DFT results

A neutral N vacancy (site 3 of 16) in Si9Ge3N16 in P1 (28-atom cell, from the pure elements) was studied in DFT (PBE), where its E_f equals 5.3 eV.

Within DFT (PBEsol), bismuth replacing germanium (site 2 of 2) in Ge5N8Si in I-4 (1 in 10) (remark: doubtful: the moment doesn't fit the electron count, so bands are partly filled on this k-mesh) is found to have a net magnetic moment of the simulation cell (spin only) of 0.778 Bohr magnetons and a maximum atom-resolved spin moment of 0.190 Bohr magnetons.